First-principles data

At the r²SCAN+rVV10 level, Cu2TeBr6 (R-3) shows a formation energy of -0.36 eV atom⁻¹.
According to r²SCAN+rVV10, KSbAs (C2/m) has a formation energy of -0.42 eV atom⁻¹.